DFT results

crystal; space group; case; method; result
trigonal Ga₂AlP₂As; P3m1; +2.4% (0001) biaxial strain; r2SCAN meta-GGA; lattice strain perpendicular to the (0001) planes -1.016 %
monoclinic Zn₃CdSSeTe₂; Cm; -; vdW-DF2; volume 29.3 Å^3/atom